When a substitutional Sn atom neighboring a lattice vacancy (Sn_Si–V_Si) in diamond cubic silicon (charge +1, spin 1/2, about C2h symmetry, nucleus: Si with 4 Si at 2.35 to 2.36 Å, 3.89 Å from the atom with the most spin, mean of 4 alike) is calculated with r2SCAN on HSE06 geometries (remark: sensitive to the k-mesh), the net spin on the atom (in its Voronoi cell) is 0.020 electrons.